First-principles data

RPBE ΔSCF on r²SCAN+rVV10 geometries gives an O atom (bonded to C and Ru; O-C 1.25 Å, O-Ru 2.11 Å) of intact adsorbed Ru(acac)3 on pristine Ru(0001) (surface coverage 0.63 nm⁻²) (remark: its lab check passed, but had no case like this; partly dissociated, with a bond stretched by over 18%) an O 1s binding energy (referenced to the Fermi level, calibrated to one measured line) of 530.89 eV.
PBEsol ΔSCF on r²SCAN+rVV10 geometries predicts that a surface O atom (bonded to H and Ta, and to Ti of the adsorbate; donating an H bond to O; 1.1 Å below the adsorbate-free surface's top heavy atom) beside the adsorbed product of the step O-H* + Ti(OiPr)4 → O-Ti(OiPr)3* + iPrOH on Ta2O5 (amorphous, 4.7 surface OH per nm²) (surface coverage 0.79 nm⁻²) (remark: its lab check passed, but had no case like this; one small patch, and a learned potential made the glass; the surface is metastable, as it has a lower form; the product may have lower forms) has an O 1s binding energy (referenced to the vacuum level of the adsorbate-free surface, calibrated to one measured line) of 535.98 eV and an oxygen 1s core-electron binding energy shift (ΔCEBE) from the same level in the substrate of 0.63 eV.